DFT results

According to r2SCAN+rVV10, an isolated Ga adatom on a 1T-ZrS$_{2}$ monolayer (remark: may depend on the cell and k-mesh) has a distance to the nearest S atom (at its lowest site) of 2.68 Å, a height above the clean surface's outermost atom (at its lowest site) of 1.68 Å, a Bader charge (at its lowest site) of 0.70 e and a magnitude of its Hirshfeld spin moment (at its lowest site) of 0.00 μB.

At the r2SCAN ΔSCF on HSE06 geometries level, a C atom (bonded to 1 C at 1.37 Å and 2 Si at 1.78 Å; bonded to the added C; 5.9 Å into the 4H-SiC from the interface at the Si face (0001) of 4H-SiC) at interstitial C (charge 0; spin moment 2 μB; 6.8 Å into the 4H-SiC from the interface at the Si face (0001) of 4H-SiC) in a stack of SiO$_{2}$ on polar 4H-SiC surfaces (remark: atoms' shifts narrowly missed their lab check; one small model of the interface; the mean of any spin-split line) shows a core-level C 1s binding-energy shift (relative to the same atom without the defect) of -0.35 eV.

At the PBEsol ΔSCF on r2SCAN+rVV10 geometries level, an O atom (in C5H2F6O2; bonded to C, and to Si of the surface; accepting an H bond from O) of reacted hexafluoroacetylacetone (enol) (inserted into a surface Si-Si bond) on 2×1-reconstructed Si(100) slab with both atoms of every dimer singly F-terminated (adsorbed at a surface density of 0.85 × 10¹⁴ per cm²) (remark: not checked against measurements; other products may be lower) shows a core-level O 1s binding-energy shift (relative to O bonded to C in gaseous Hhfac) of -0.46 eV.

According to HISS, an O vacancy with added H near the interface of HfO2 on Si(001) (6.5 Å into the amorphous HfO2 from interface 1, the upper (001) face of Si against HfO2) (remark: one site in one model; the passivant doesn't stay bonded at the defect; an unsure charge correction; its depth differs with its charge; the same calculation in HSE06 missed its lab check) has a transition level above valence band of Si (+3/+1) of 0.06 eV.

At the r2SCAN+rVV10 level, the reaction Ca* + F* + Si(CH3)3(OCH3)(g) → Ca(OCH3)* + SiF(CH3)3(g) at a top Ca atom (originally bonded to 7 F) on CaF$_{2}$ (111) (periodic surface cell, 1.52 nm² in area) (remark: not checked against measurements) shows a reaction energy of the ligand's uptake of 0.28 eV.

According to HSE06+rVV10 on r2SCAN+rVV10 geometries, 1T-HfSe$_{2}$ monolayer, free-standing, with one top-side Se point vacancy and one Sr atom (remark: the same calculation in r2SCAN+rVV10 missed its lab check) has a binding energy (at its deepest site, against the free atom, positive if bound) of 3.24 eV and an energy relative to an adatom on the pristine sheet (at its deepest site) of -0.06 eV.

At the r2SCAN ΔSCF level, a Ga atom (neighbours O at 1.81, 1.85, 1.98 and 2.30 Å; H at 1.66 Å; nearest metal In at 3.26 Å; 1.66 Å from the defect) at an O vacancy holding one H (charge -1; as H on metal; the missing O was bonded to 2 In, 1 Ga and 1 Zn; nearest metals Zn at 1.8 Å, Ga at 2.0 Å, In at 2.2 Å, In at 2.6 Å and In at 3.3 Å) in amorphous In-Ga-Zn-O (In:Ga:Zn = 3:2:1) (remark: not checked against measurements; a learned potential made the glass; it may ionize in a larger cell; metals trap two of the electrons, and in HSE06 such forms are almost never as stable as charge +1; includes a lasting rearrangement of the glass; without the cell's charged background, about 0.2 eV higher per unit of positive charge) shows a core-level Ga 2p binding-energy shift (relative to its element's mean in the defect-free film) of 0.17 eV.

According to rev-vdW-DF2, the band of the Si-H stretch of SiH2 bonded to N and O (the lower in wavenumber of 2 such; one mode per cell) at the reacting site before the step O-SiH2(NEt2)* + H2O → O-SiH2(OH)* + HNEt2 (earlier: SiH2(NEt2)2 binds at O-H and loses NEt2 as HNEt2) on amorphous InGaZnO$_{4}$ surface with 6.9 OH groups per nm² (computational cell 1.2 nm² in area) (remark: one small patch, and a learned potential made the glass) has a mean length of the stretching bonds of 1.507 Å.